First-principles data

At the DFT-PBE level, WReO6 (space group P4/mmm) shows a lattice constant a of 3.806 angstrom and a cell length c of 7.617 angstrom.

According to DFT-r2SCAN, neutral tin on the selenium site (Sn_Se) in stannite Cu2HgSnSe4 (space group I-42m) (32-atom supercell) has an average displacement of first-nearest-neighbor atoms away from the defect site of 0.104 angstrom and a maximum host-atom displacement Δr_max of 0.418 angstrom.

Experimentally, Al2O3 (phase not stated) has a formation enthalpy of -1676 kJ/mol (298.15 K). At the DFT-r2SCAN level, theta-aluminum oxide (remark: doubtful: it includes the strain energy of another functional's geometry) shows a formation energy from the elements of -3.35 eV/atom.

According to DFT-PBE, the neutral oxygen interstitial (O_i) in tantalum (space group Im-3m) (32-atom supercell) has a density of states within about 0.4 eV of the Fermi energy of 1.144 states/eV per atom.

At the HSE06@PBE level, a neutral nitrogen-site vacancy (V_N) (site 2 of 4) in Zn2GeSiN4 (space group Pc) (32-atom supercell) shows a calculated maximum gap around the Fermi energy of 1.806 eV, a calculated E_LUMO − E_HOMO of 0.834 eV, a net spin magnetic moment per cell of 1 μB and a maximum atom-resolved spin moment of 0.138 μB.

At the DFT (LDA) level, ordered AlP0.5As0.5 (space group R3m) shows a m_h* (harmonic average over directions) of 0.270 m_e.

According to DFT-r2SCAN, bismuth substituting for tin (Bi_Sn) in SrGaSnH (space group P3m1) (1/9 substitution) (remark: doubtful) has a net spin magnetic moment per cell of 0.250 μB and a maximum atom-resolved spin moment of 0.011 μB.

At the SevenNet-l3i5+D3(BJ) (machine-learned potential) level, the (110) surface of Na3Bi (space group Fm-3m) (10.8 Å film) shows a surface formation energy of 0.40 J m-2.

At the DFT-PBEsol level, GeSn5N8 (space group F-43m) shows a lattice constant a of 8.917 angstrom.

According to DFT-r2SCAN, the neutral lithium interstitial (Li_i) in selenium (space group P3121) (27-atom simulation cell, with respect to the elemental phases) (remark: doubtful: it includes the strain energy of another functional's geometry) has an energy of formation of -0.34 eV.

According to DFT-r2SCAN, titanium substituting for zirconium (Ti_Zr) (site 2 of 3) in HfZr5N6 (space group P-1) (1/10 substitution) has a density of states within about 0.4 eV of the Fermi energy of 0.333 states/eV per atom.

At the DFT-PBE level, the (10-10) surface of wurtzite GaP (space group P63mc) (10.1 Å film) shows an average nearest-neighbor distance of 2.338 angstrom, a film thickness t from the outermost nuclear positions of 8.289 angstrom and a minimum interatomic distance of 2.272 angstrom.